When Fe₃Co₂Si₃ (Cmmm, No. 65) is calculated with PET-OMat-S (machine-learned potential) (remark: doubtful: the cell and its end members may not have kept one structure), the alloy formation enthalpy from the Cmmm parent compounds Fe₅Si₃ and Co₅Si₃ is 14.01 meV/atom.